F_O defect in a-In-Ga-Zn-O with a cation ratio of In:Ga:Zn = 1:1:4; DD-PBE0 (remark: a learned potential made the glass; not checked against measurements; the sites that gave a value needn't be typical); standard deviation over sites of the Fermi level, counted upwards from the conduction band minimum, at which the ion takes two electrons and parts into a neutral O vacancy and a distant ion (charge +1) 0.20 eV